DFT results

r²SCAN+rVV10 predicts that Hg2Cd5S6Cl2 (Imm2) has a density of 5.22 g/cm³ and a cohesive energy of 2.65 eV/atom.